When the precursor complex in the gas-phase ligand metathesis of SiF(CH$_3$)$_3$ with Al(CH$_3$)$_3$ giving Si(CH$_3$)$_4$ and Al(CH$_3$)$_2$F (S = 0) is calculated with ωB97X-D3(BJ), the Al-F bond distance (bond that forms during the reaction) is 2.04 Å and the Al-F MBO (bond formed on reaction) is 0.29.

We ran HSE06 on r²SCAN geometries on the recoil ejection of H2O from the surface of hydroxylated monoclinic HfO2(-111), with 2.3 terminal OH, 2.3 bridging OH and 2.3 H2O per nm² (recoil group: whole H$_2$O, direction: outward normal, surface attachment: 1 O-Hf bond, depth of group's O below highest atom: 0.25 Å, cell: 1.31 nm², temperature: 0 K) (remark: not checked against measurements) and found that its unrelaxed binding energy of H$_2$O (cost of removal as a neutral unit, all atoms fixed) is 1.51 eV.

When an interstitial N2 molecule in amorphous Ga-Zn oxide (Ga:Zn = 5:1) (at a site beside a void where it rests at charge 0 as an N2 molecule, with N bonded to no metal, and N bonded to no metal, Fermi level at the conduction band minimum, against N2 gas) is calculated with HSE06 (relaxed in HSE06) (remark: a learned potential made the glass; not checked against measurements; without dispersion; one site in one model), the defect formation energy E^f[X^q] for q = 0 is 1.60 eV.

When O_i point defect near the interface of a-La$_2$O$_3$ on a-SiO$_2$ (host: amorphous La$_2$O$_3$, depth from interface 1: 4.4 Å, coordination at charge +2: 2 La + 1 Si, at charge -2: 2 La + 1 Si) is calculated with HSE06 (remark: one site in one model; the defect moves or rebonds away from this site), the net spin polarization N↑ − N↓ in charge state -1 is 1 μB, the closest-neighbor bond length of the O atom, to Si, charge state -1 is 1.615 Å, the IAO-based partial atomic charge on O at total charge -1 is -0.85 e and the maximum on-site spin moment from Hirshfeld partitioning, on O, charge state -1 is 0.58 μB.

When a C atom (bonded to H and 2 C; one of 3 alike) of intact adsorbed pyridine on hydroxylated anatase TiO$_2$(001) surface (4.7 terminal OH/nm²) (surface coverage 0.78 nm⁻²) is calculated with r²SCAN ΔSCF on r²SCAN+rVV10 geometries (remark: not checked against measurements; the real surface's full reconstruction is left out), the C 1s core-level shift relative to C bonded to H and 2 C in gas-phase pyridine, averaged over 3 such atoms is -0.16 eV, the initial-state part of the C 1s shift (relative to C bonded to H and 2 C in gaseous pyridine, a mean over 3 such atoms) is 1.01 eV and the final-state (screening) part of the C 1s shift (relative to C bonded to H and 2 C in gaseous pyridine, a mean over 3 such atoms) is -1.17 eV.

We ran r²SCAN+rVV10 on the reaction Br* + H* → HBr(g) (recombinative desorption) at the two atoms of one dimer (Ge-Br and Sn-H) on otherwise Cl-terminated Ge(001)-(2×1) (cell cross-section 2.56 nm² parallel to the surface) (remark: this method missed its lab check on barriers) and found that its activation energy E$_a$ is 1.30 eV, its reverse barrier from the adsorbed products is 0.20 eV and its maximum uphill energy along the full pathway through desorption, from any state to any later one is 1.71 eV.

We ran optB86b-vdW on r²SCAN geometries on aluminum-site copper in Al1 Mo3 (space group Pm-3n) (remark: not checked against measurements) and found that its solution energy of Cu relative to bulk Cu and bulk Al is 1.33 eV.

When the aqueous Si(CH$_3$)$_2$(NH$_2$)-NHSiH$_3$ + H$_2$F$_3$⁻ reaction (Si–N cleavage, SiCN cluster model) (microsolvated by 3 extra waters, 1 mol/L etchant, associative route) is calculated with ωB97M-V/SMD//B3LYP-D4 (remark: this method missed its lab check; probably overstates the barrier, as another protonated group would leave first; ωB97M-V's Si-N barriers are far below those from measured etch rates), the ΔG‡(25 °C, largest rise from reactants or any earlier minimum) is 43.1 kJ mol⁻¹, the common logarithm of the transition-state theory (TST) rate per bond per second in 1 molar etchant at 25 °C is 5.2 and the log10 k$_{Eyring}$ (second order, per bond, k in L mol⁻¹ s⁻¹, dilute limit, 25 °C) is 9.7.

When the gas-phase ligand exchange Co(Me-amd)2 + SiH2Cl2 → Co(Me-amd)Cl + SiH2ClN(C(CH3)(NCH3))(CH3) (Me-amd: N,N'-dimethylacetamidinate) is calculated with ωB97X-D3(BJ), the transition-state entropy at 298 K and 1 bar (relative to the separated reactants, quartet path, step 2 of 2) is -201.6 J/(mol K) and the zero-point contribution to the transition-state enthalpy (relative to the separated reactants, quartet path, step 2 of 2) is 11.0 kJ/mol.

We ran LAK on r²SCAN geometries on SiGe (F-43m) with Zn replacing 1.56% of the Ge atoms (3.7×10²⁰ cm⁻³) (periodically doped ordered alloy, neutral impurities, r2SCAN cell parameters from before doping, excluding SOC) (remark: not checked against measurements) and found that its number of free holes per dopant atom is 2.

When dissociation of adsorbed AlCl into adsorbed Al and Cl on Al/Rh-terminated RhAl(110) precovered with 7.9 P per nm² (1.01 nm² of surface per periodic cell) is calculated with r²SCAN+rVV10//rev-vdW-DF2 (remark: the same calculation in rev-vdW-DF2 missed its lab check on clean surfaces' barriers; the layer has a lower arrangement that the search missed; the barrier may be too high, as the path starts above the reactants' lowest state; the surface itself rearranges; counts from the reactant's rearranged layer; the top may be too high, as its layer is in a higher form than the reactant's; the search may have missed a lower arrangement of the layer), the apparent activation barrier, referenced to the gas-phase reactant is -0.30 eV and the E$_{TS}$(covered) − E$_{TS}$(clean), both relative to the gas phase is 2.21 eV.

When chlorine substituting for oxygen in amorphous gallium zinc oxide with Ga:Zn = 1:2 (at the oxygen site bound to gallium at 1.83 and 1.85 Å and to zinc at 1.99 Å before defect formation) is calculated with HSE06 (remark: a learned potential made the glass; not checked against measurements; one site in one model; includes a lasting rearrangement of the glass), the Fermi level, counted upwards from the conduction band minimum, at which the ion takes two electrons and parts into a neutral O vacancy and a distant ion (charge +1) is 0.14 eV.

When zirconium-site aluminum neighboring hafnium-site yttrium in ordered Hf$_{0.5}$Zr$_{0.5}$O$_2$ (space group Pc) (polar orthorhombic phase, Hf and Zr in alternate (001) planes, charge -2, atom: O with 1 Al at 1.86 Å, 1 Zr at 2.09 Å and 1 Y at 2.30 Å, 1.9 Å from the defect) is calculated with r²SCAN ΔSCF (remark: such values missed their lab check), the O 1s binding energy shift with respect to the corresponding site in the pristine bulk is -0.71 eV, the O 1s core-level binding energy shift relative to the average over O sites in the perfect crystal is -0.93 eV, the initial-state O 1s binding-energy shift with respect to the corresponding site in the pristine crystal is -0.84 eV and the core-hole screening component of the oxygen 1s XPS chemical shift vs. the same crystallographic site in the defect-free crystal is 0.13 eV.

When gallium-site iridium in monoclinic Ga$_2$O$_3$ (charge +2, spin 1, on the Ga site with 6 O at a mean 2.00 Å, about Cs symmetry, nucleus: Ga with 6 O at 1.91 to 2.11 Å, 3.13 Å from the atom with the most spin, mean of 2 alike) is calculated with HSE06 (remark: the isotropic part lacks core polarization), the principal value of A(⁶⁹Ga) closest to zero is -10.3 MHz, the ⁶⁹Ga A-tensor eigenvalue of intermediate magnitude is -11.2 MHz and the ⁶⁹Ga principal hyperfine coupling constant (largest in magnitude) is -11.4 MHz.

We ran harmonic transition-state theory on RPBE//rev-vdW-DF2 on the reaction CHCHCCHCH* → CHCHCCHC* + H* on Al-terminated NiAl(100) and found that its log10 k$_{fwd}$ (s⁻¹) at 200 °C is -9.5, its log10 k$_{fwd}$ (s⁻¹) at 300 °C is -5.5, its log10 k$_{fwd}$ (s⁻¹) at 400 °C is -2.7 and its log10(k$_{rev}$/s⁻¹) at 300 °C, per site at unit coverages is 2.0.

We ran r²SCAN+rVV10 on polar orthorhombic (Pca21) Hf0.5Zr0.5O2 with Lu on 6.25% of the cation sites and compensating vacancies on 1.56% of the O sites (clamped to the polar phase's (111) plane at -2% biaxial strain, in its own lowest orientation, one quasi-random Hf15Zr15Lu2O63 cell) (remark: not checked against measurements) and found that its relative energy with respect to the ferroelectric Pca2_1 film is -0.7 meV per formula unit.

We ran r²SCAN ΔSCF on r²SCAN+rVV10 geometries on an N atom (bonded to 2 C and Hf; one of 3 alike) of intact adsorbed Hf(NEtMe)4 on amorphous Al$_2$O$_3$ bearing 7.2 OH groups per square nanometer (surface coverage 0.45 nm⁻²) (remark: its lab check passed, but had no case like this; one small patch, and a learned potential made the glass; the surface is metastable, as it has a lower form; at best metastable, as a reacted form is lower) and found that its binding energy E$_b$ of the nitrogen 1s level with respect to the vacuum level of the surface without adsorbates (calibrated to one measured line) is 402.88 eV.

We ran r²SCAN on r²SCAN+rVV10 geometries on a C atom (in CH3Ga; bonded to 3 H and Ga) of reacted GaMe3 (split into CH3Ga (on N) and 2 × CH3 (on Si)) on bare (10-10) face of beta-Si$_3$N$_4$ (surface coverage 0.76 nm⁻²) (remark: other products may be lower) and found that its Bader atomic charge q(C) in the electronic ground state is -0.45 e, its q$_{Bader}$(C) with the core hole (hole charge included) is -1.23 e and its change in adsorbate Bader electron population from the ground state to the core-hole state (overestimates electron transfer) is 0.30.

We ran PBEsol on HSE06 geometries on a substitutional sulfur atom neighboring a substitutional zinc atom in diamond cubic Si (space group Fd-3m) (charge +1, spin 1/2, about Cs symmetry, nucleus: Si with 4 Si at 2.36 to 2.37 Å, 3.83 Å from the atom with the most spin, mean of 2 alike) (remark: probably depends on the cell's size) and found that its atomic spin population (Voronoi partitioning) is 0.023 electrons.

We ran HSE06 on r²SCAN geometries on a Ga atom (neighbours O at 1.91, 1.92 and 2.04 Å; H at 1.53 Å; nearest metal Ga at 3.15 Å; 1.53 Å from the defect) at an O vacancy with one H 2.5 Å away (charge -1; as H on metal; the missing O was bonded to 2 Ga and 1 Zn; the metals nearest to the vacant site are Ga at 1.4 Å, Zn at 1.6 Å, Ga at 2.9 Å, Ga at 3.4 Å and Zn at 3.4 Å) in amorphous phase of In-Ga-Zn-O with 2:3:1 cation stoichiometry (remark: such values missed their lab check; a learned potential made the glass; metals trap two of the electrons, and in HSE06 such forms are almost never as stable as charge +1; the sign means little, as η is near 1) and found that its ⁷¹Ga quadrupole coupling C_Q (eQV_zz/h) is -33.6 MHz and its asymmetry η$_Q$ of the quadrupole coupling tensor is 0.94.

We ran RPBE//rev-vdW-DF2 on CH$_3$CH$_2$OH* dissociation to CH$_3$CH$_2$O* + H* on CH$_2$CHCH$_2$/Ru(0001) with 2.9 CH$_2$CHCH$_2$ species/nm² (1.02 nm² of surface per periodic cell) and found that its reverse barrier height, E$_b$,rev, from products at infinite separation on the surface is 1.04 eV.

We ran HSE06 ΔSCF on r²SCAN geometries on a Ga atom (neighbours O at 1.78, 1.80 and 1.81 Å; nearest metal Zn at 2.87 Å; 1.88 Å from the defect) at an O vacancy (charge +2; the missing O was bonded to 2 Ga and 1 Zn; nearest metals Ga at 1.9 Å, Zn at 2.2 Å, Zn at 3.3 Å, Zn at 3.5 Å and Zn at 3.5 Å) in amorphous Ga-Zn oxide (Ga:Zn = 1:5) (remark: not checked against measurements; a learned potential made the glass; includes a lasting rearrangement of the glass; without the cell's charged background, about 0.2 eV higher per unit of positive charge) and found that its Ga 2p core-level shift (CLS) from the mean Ga binding energy in the pristine film is 0.84 eV.

When cyclo-CCHCH(O)CHCH adsorbed on Ir(100) is calculated with rev-vdW-DF2, the q$_{ads}$ (Bader) is -0.77 e, the change in work function due to adsorption of one adsorbate per 1.19 nm² is -0.77 eV and the top harmonic vibrational frequency of the adsorbed species is 3070 cm^-1.

We ran r2SCAN on an extra Hf atom in amorphous NbN (relaxed from the largest voids, mean over sites) (remark: a learned potential made the glass) and found that its Hf Bader charge in the transition state for the lowest-barrier migration hop is 1.94 e, its QTAIM atomic volume of Hf at the saddle point of the hop with the smallest migration barrier is 12.4 Å^3, its m_Hf at the transition state (TS) of the lowest-barrier hop is 0 μB and its d$_{NN}$(Hf) at the saddle point of the lowest-barrier hop is 2.09 Å.